Computed values

PBE0-D3(BJ)/SMD//B3LYP-D4 run on Ge–Si bond cleavage in Ge(SiH₃)₂(OH)-SiH₃ (a cluster model of SiGe) by HF₂⁻ in aqueous solution, 3 further explicit waters, etchant at 1 mol/L, direct path with no adduct (remark: this method missed its lab check; a structure keeps a stray imaginary mode; ωB97M-V's barriers for Ge and SiGe are far above those from measured etch rates) finished: Δ‡G at 25 °C (greatest increase from the reactants or any preceding local minimum) = 153.1 kJ mol⁻¹, base-10 logarithm of the per-bond Eyring rate in s⁻¹ at 25 °C and an etchant concentration of 1 mol L⁻¹ = -14.0
transition-state theory on HSE06-D3(BJ)//r2SCAN+rVV10 run on a-HfO₂ with a surface OH coverage of 6.7 per nm², reaction Hf(NMe2)4 → HfC8H24N4(H)* (in which the surface's O-H bond parts, with what it took from the surface in brackets; Hf(NMe2)4 = tetrakis(dimethylamido)hafnium) at a full inhibitor layer of (diethylamino)trimethylsilane (bound by SiMe3(NEt2) + H* → SiC3H9* + C4H11N; 2.5 per nm²), less one molecule per cell,, 1.19 nm² cell, gas at 10 Pa (remark: not checked against measurements; one patch of a glass that a learned potential made; with estimated vibrations) finished: log10[k(250 °C)/s⁻¹] for the adsorbed precursor state reacting = 5.6
ωB97M-V//ωB97X-D3(BJ) run on the gas-phase dissociation GaBr3(py)⁺ → GaBr2(py)⁺ + Br, py: pyridine (remark: not checked against measurements) finished: 0 K dissociation energy = 0.71 eV
ωB97M-V//ωB97X-D3(BJ) run on gaseous InHMeCl, name: chlorohydrido(methyl)indium finished: rms radius of the added electron's orbital at the anion equilibrium geometry = 2.1 Å